Computed values

According to transition-state theory on optB88-vdW//r²SCAN+rVV10, the reaction Ru(PhEt)(Et-chd) → Ru(PhEt)* + Et-chd* (Ru(PhEt)(Et-chd) = (1-ethyl-1,4-cyclohexadiene)(ethylbenzene)ruthenium) at a full inhibitor layer of acetic acid (bound by AcOH → C2H3O2* + ½ H2; 7.6 per nm²) on bare Ru(0001) (1.57 nm² cell, gas at 10 Pa) (remark: not checked against measurements; a structure isn't fully relaxed; a surface atom is drawn up, over an unknown barrier; from a constrained structure, not a true saddle; its electronic state is in doubt; the final products' energy is unknown; with estimated vibrations) has a log10 of the net rate per site in s⁻¹, ignoring competing reactions (150 °C) of -64.5, a log10 of the net rate per site in s⁻¹, ignoring competing reactions (250 °C) of -52.2 and a log10 of the net rate per site in s⁻¹, ignoring competing reactions (350 °C) of -43.9.
At the transition-state theory on optB88-vdW//r²SCAN+rVV10 level, the reaction [CH3O3S]* + Ru(tmm)(CO)3 → [CH3O3S]Ru(tmm)(CO)2* + CO (Ru(tmm)(CO)3 = tricarbonyl(trimethylenemethane)ruthenium) at a full inhibitor layer of methanesulfonic acid (bound by MeSO3H + NH2* → CH3SO3* + NH3; 3.4 per nm²), less one molecule per cell, on amorphous Si3N4 with 4.3×10¹⁴ cm⁻² NH2 and 4.3×10¹⁴ cm⁻² NH (1.16 nm² supercell, gas pressure 10 Pa) (remark: not checked against measurements; an unconfirmed saddle; its edge-sharing tetrahedra may be unusually reactive; one patch of a glass that a learned potential made; the slab has a lower form; with estimated vibrations) shows a log10 of the net rate per site in s⁻¹, ignoring competing reactions (150 °C) of -13.3, a log10 of the net rate per site in s⁻¹, ignoring competing reactions (250 °C) of -10.8 and a log10 of the net rate per site in s⁻¹, ignoring competing reactions (350 °C) of -9.1.
According to transition-state theory on r²SCAN+rVV10, the reaction O-[C4H12NSi]* + MoF6 → O-MoF5* + [C4H12NSi]F at a full inhibitor layer of bis(dimethylamino)dimethylsilane (bound by SiMe2(NMe2)2 + H* → SiC4H12N* + C2H7N; 2.1 per nm²) on a-SiO2 with an OH site density of 4.1 sites/nm² (1.45 nm² supercell, gas pressure 10 Pa) (remark: not checked against measurements; its electronic state is in doubt; one patch of a glass that a learned potential made; the slab has a lower form; with estimated vibrations) has a log10 of the net rate per site in s⁻¹, ignoring competing reactions (250 °C) of -12.7, a log10 of the net rate per site in s⁻¹, ignoring competing reactions (400 °C) of -10.0 and a log10 of the net rate per site in s⁻¹, ignoring competing reactions (550 °C) of -8.3.
At the transition-state theory on ωB97M-V//r²SCAN+rVV10 level, the reaction MoOF5* + H2 → MoHF5(OH)* on amorphous Al2O3 with 7.2 OH per nm², carrying the product of MoF6 → MoF5* + F* (with one of the surface's O pulled off it and onto the Mo in the product's settled form, so that the unit has no bond to the surface) (1.11 nm² supercell, gas pressure 10 Pa) (remark: not checked against measurements; one patch of a glass that a learned potential made; the precursor's own reaction is doubtful; the product can fall back, so it assumes a further step that takes 1 s; the slab has a lower form; with estimated vibrations) shows a log10 of the net rate per site in s⁻¹, ignoring competing reactions (150 °C) of -27.0, a log10 of the net rate per site in s⁻¹, ignoring competing reactions (250 °C) of -23.4, a log10 of the net rate per site in s⁻¹, ignoring competing reactions (350 °C) of -21.5 and a log10 of the net rate per site in s⁻¹, ignoring competing reactions (450 °C) of -20.2.
According to transition-state theory on r²SCAN+rVV10, the reaction [S]* + Ru(EtCp)2 → EtCp* + [S]Ru(EtCp)* (Ru(EtCp)2 = bis(ethylcyclopentadienyl)ruthenium) at a full inhibitor layer of butanethiol (bound by BuSH → C4H9* + S* + ½ H2; 2.7 per nm²) on clean (110) facet of W (1.48 nm² supercell, gas pressure 10 Pa) (remark: not checked against measurements; a product has no bond to the surface, and might desorb; an unconfirmed saddle; the product can fall back, so it assumes a further step that takes 1 s; the separated products may be too high; with estimated vibrations) has a log10 of the net rate per site in s⁻¹, ignoring competing reactions (150 °C) of -30.8, a log10 of the net rate per site in s⁻¹, ignoring competing reactions (250 °C) of -27.8 and a log10 of the net rate per site in s⁻¹, ignoring competing reactions (350 °C) of -25.7.